CoPt$_{2}$O$_{6}$, slab model of the (10-10) surface, about 13 Å thick (on the ordered crystal's own axes), with Se for the outermost O | DFT (r2SCAN) | workfunction 5.62 eV
Te$_{2}$Se (space group No. 160), two-dimensional crystal, 1 layer | rVV10 | cleavage energy 0.44 J/m^2